Computed values

formula, symmetry, system, theory, remark, result
Al₄As₄In₃P₃, R3m, at 3 GPa, PBE+D3(BJ), -, hole mass (harmonic mean over directions) 0.283 m_e
titanium tetrabromide, C2/c, biaxially strained by -2.4% in the (001) plane, PBE+D3(BJ), -, "hole mass (harmonic mean over directions) 0.844 m_e; energy relative to the unstrained cell 3.241 meV/atom; mean in-plane stress, positive in tension -0.689 GPa"
ordered In₀.₅Ga₀.₅Se, R3m, -, PBE+D3(BJ), -, hole mass (harmonic mean over directions) 0.119 m_e; shear modulus (Hill average) 16.94 GPa; Young's modulus (Hill average) 42.53 GPa; elastic constant C11 75.71 GPa; elastic constant C12 21.60 GPa
Au₃CsO₂, P-3m1, same cell size and shape as CsAg₃O₂, GGA-PBE, -, hole mass (harmonic mean over directions) 0.466 m_e
AsIn₃P₂, Pmm2, -, mBJ, -, hole mass (harmonic mean over directions) 0.219 m_e
yttrium niobate, P2₁/c, +1.2% axial strain in the [001] direction, GGA-PBE, doubtful: the differences between the cells may be largely numerical noise or rounding, hole mass (harmonic mean over directions) 5.091 m_e
ordered Ge₀.₅Si₀.₅C, P-6m2, -1% axial strain in the [0001] direction, PBEsol+D3(BJ)-ATM, -, hole mass (harmonic mean over directions) 0.495 m_e
Y2In3AlN6, Amm2, -, GGA-PBEsol, doubtful, hole mass (harmonic mean over directions) 0.642 m_e
CdF₆Pt, R-3m, -, GLLB-SC, doubtful, hole mass (harmonic mean over directions) 6.988 m_e
HfZr3O8, Pmm2, +1% biaxial strain in the (001) plane, vdW-DF-cx, doubtful, hole mass (harmonic mean over directions) 1.449 m_e
Li₂NbO₆Ta, C2, -, GGA-PBEsol, doubtful, hole mass (harmonic mean over directions) 1.433 m_e
Pd₃Rb₂Te₄, Fddd, +2% axial strain in the [100] direction, GGA-PBE, -, "hole mass (harmonic mean over directions) 0.756 m_e; energy relative to the unstrained cell 0.768 meV/atom; uniaxial stress, positive in tension 0.383 GPa"